First-principles data

* bare monoclinic-phase HfO₂ (-111) substrate, surface Hf atom (bonded to 6 O, and to Cl of the adsorbate; 0.9 Å below the adsorbate-free surface's top heavy atom) beside the adsorbed product of the step SiMe3Cl → SiMe3* + Cl*, coverage 0.76 per nm²: r2SCAN+rVV10 (remark: the product may have lower forms) smallest bond length d(Hf–O) 2.09 Å, longest Hf–O bond length 2.34 Å, length of the Hf-Cl bond to the adsorbed species 2.44 Å